DFT results

compound	symmetry	case	functional	specific surface energy [J m-2]
CuAu31S16	R-3m	(02-21) surface	DFT (r2SCAN)	0.52
ScIn2	Cmmm	(010) surface	DFT (r2SCAN)	0.94
Ba4SnSb4	#137	(110) surface	r2SCAN+rVV10	0.37
Zr8N5	#12	(311) surface	DFT (r2SCAN)	2.22